DFT results

According to WC, Li12As2BiP in Imm2, #44 (remark: doubtful: it includes the strain energy of another functional's geometry) has an energy of mixing from Li6AsBi and Li6AsP in the P-6m2 structure of 4.396 meV/atom.